AuTeI in P21/c, on the r2SCAN+rVV10 structure by B3LYP (remark: it relaxed far from the starting structure) -> theoretical bandgap energy 1.79 eV [measured: optical gap 0.9 eV (approximate value, spectral reflectance)]
rock-salt NaBr in Fm-3m by optB86b-vdW -> theoretical smallest direct band-gap energy E_g,dir 4.17 eV [measured: band gap 7.5 eV (NaCl structure, approximate value)]